First-principles data

* rutile-type rhodium dioxide: RPBE electronic density of states near the Fermi level (within about 0.4 eV) 0.622 states/eV per atom
* Bi2P2Te3 in C2/m: PBEsol electronic density of states near the Fermi level (within about 0.4 eV) 0.328 states/eV per atom
* W in Im-3m, Nb substituting for W, 3.12% Nb: PBE (remark: doubtful: the k-mesh, or the interpolation on it, may be too coarse) electronic density of states near the Fermi level (within about 0.4 eV) 0.455 states/eV per atom
* trigonal In2 N1 P1 in No. 156, point defect P_In⁰ (next to 3 N and 1 P), periodic cell with 36 atoms: r2SCAN electronic density of states near the Fermi level (within about 0.4 eV) 0.123 states/eV per atom